First-principles data

GaVS4 (Cmmm, no. 65) / RPBE (remark: doubtful) / density of states N(E) averaged over approximately EF ± 0.2 eV 0.392 states/eV per atom
PtNiGeSi (Pm, no. 6) / PBE / density of states N(E) averaged over approximately EF ± 0.2 eV 0.254 states/eV per atom